{"compound": "Ti5Tl", "space_group": "Cmmm", "method": "r2SCAN, from the optical spectrum", "intraband plasma frequency [eV]": 1.92}
{"compound": "AuGeTe", "space_group": "Pmn21", "method": "r2SCAN, from the optical spectrum", "intraband plasma frequency [eV]": 3.69}